Simulation summary

A vacancy on the oxygen sublattice in β-gallia (#12) (oxygen site having 3 gallium neighbours, mean distance 1.87 Å, excess of spin-up over spin-down worth 1 μB at charge +1 and 0 μB at charge 0, charge +1 relaxed to a metastable form) was studied in DD-r²SCAN (remark: one charge is never the lowest (negative U); such values missed their lab check), where its full width at half maximum of the emission band at 0 K for electron capture at charge +1 equals 0.55 eV.
Within r2SCAN meta-GGA, an O atom (bonded to 1 In, 1 Ga and 2 Zn; 3.34 Å from the defect) at an O vacancy holding two H (charge +2; as one H on metal and a hydroxyl; the missing O was bonded to 1 In and 3 Zn; nearest metals Zn at 1.7 Å, Zn at 2.2 Å, Zn at 2.2 Å, In at 2.5 Å and Zn at 3.0 Å) in amorphous InGaZnO_x (In/Ga/Zn molar ratio 2/1/3) (remark: such values missed their lab check; a learned potential made the glass) is found to have a ¹⁷O QCC (C_Q) of 4.13 MHz and a quadrupolar asymmetry of 0.25.
Within r²SCAN+rVV10, the removal of one surface atom as Cu(g) on O/Cu(100) with 1.0 O atoms nm⁻² adsorbed on the originally clean surface (surface unit cell of 1.01 nm²) (remark: not checked against measurements; an upper bound) is found to have a lowest-energy removal cost among the sites examined, any ligands taken off the surface of 4.79 eV.
Within LAK on r²SCAN geometries, a Zn atom (bonded to 4 O; to 5 O without the defect; 3.17 Å from the defect) at interstitial H (charge -1; as a hydroxyl; nearest metals Ga at 2.4 Å, Zn at 2.5 Å, Zn at 2.6 Å, Zn at 2.7 Å and Ga at 2.9 Å) in amorphous InGaZnO_x (In/Ga/Zn molar ratio 1/3/6) (remark: such values missed their lab check; a learned potential made the glass; metals trap two of the electrons, and in HSE06 such forms are almost never as stable as charge +1; includes a lasting rearrangement of the glass; the sign means little, as η is near 1) is found to have a ⁶⁷Zn quadrupole coupling constant (C_Q) of -10.8 MHz.
An N atom (bonded to 2 C and Si, and to Co of the surface) of intact adsorbed SiMe3(NMe2) on uncovered (0001) face of cobalt (at a coverage of 1.19/nm²) was studied in r²SCAN ΔSCF on r²SCAN+rVV10 geometries (remark: not checked against measurements), where its N 1s binding energy plus the adsorbate-free surface's work function, minus the 1s binding energy of N bonded to 2 C and one Si in gas-phase Me3SiNMe2 equals 0.41 eV, its N 1s BE shift (initial-state only, adsorbate-free surface WF added, vs. N bound to 2 C and Si in TMSDMA gas) equals 2.76 eV and its screening part of the nitrogen 1s core-level shift measured from N with 2 C and one Si as bonded neighbours in SiMe3(NMe2) vapour (aligned to the vacuum level by adding the adsorbate-free work function) equals -2.35 eV.
Within LC-ωPBE-D3(BJ)/SMD//B3LYP-D4 with no outer waters, the aqueous conversion of [Ce(OH)3(H2O)3] (distorted octahedral, doublet) to [Ce(OH)3(H2O)2] (trigonal bipyramidal, doublet) (reaction balanced with liquid water) (remark: not checked against measurements) is found to have a standard ΔG at 25 °C of -2.8 kJ mol⁻¹.
Within one-shot HSE06 on r²SCAN+rVV10 orbitals and geometries, a substrate-free ZrO2 film with a thickness of 6 cation layers, cut parallel to the (001) plane of the polar Pca21 crystal (polar c axis, 1 O replaced by 2 Cl apiece on each surface per 27 Å² cell, faces labeled by the as-cut polarization) (remark: not checked against measurements) is found to have a bulk energy difference ΔE, parent phase minus monoclinic (P21/c) phase of 62.4 meV per cation.
Within r2SCAN meta-GGA, an O atom (bonded to 2 In and 2 Zn; 2.99 Å from the defect) at interstitial H (charge -1; as H on metal; nearest metals Zn at 1.7 Å, Zn at 1.8 Å, In at 2.2 Å, Zn at 3.3 Å and Zn at 3.3 Å) in amorphous In-Zn-O with In:Zn = 1:1 (remark: not checked against measurements; a learned potential made the glass; usually not the lowest form at this charge; includes a lasting rearrangement of the glass; without the cell's charged background, about 0.2 eV higher per unit of positive charge; with the core hole its sign may differ) is found to have an O 1s binding energy shift without final-state effects, relative to the O average in the defect-free film of -0.06 eV and a change in the atom's initial-state O 1s binding energy on introducing the defect of -0.44 eV.